[DFT (PBEsol)] CaTiO3 (perovskite, 8 f.u. cell, 2 Na in place of Ca, 2 Nb in place of Ti), one quasi-random cell, stress-free (remark: not checked against measurements; the perovskite cell's tilts and polarity may come from its cation order): relative energy ΔE referenced to 0.75 perovskite CaTiO3 and 0.25 perovskite NaNbO3 = 29.9 meV per formula unit